Computed values

Calculations on TlV5S8 in Cm, no. 8 with DFT (r2SCAN) yield a formation energy from the elements of -1.17 eV atom⁻¹. Calculations on Cu(OH)F in P2_1/c, no. 14 with DFT (r2SCAN) yield a formation energy from the elements of -1.29 eV atom⁻¹. With DFT (r2SCAN), we obtain for ScNiAl in Imma a formation energy from the elements of -0.62 eV atom⁻¹. With r2SCAN+U, we obtain for LiMn4O8 in Cm, no. 8 a formation energy from the elements of -1.93 eV atom⁻¹.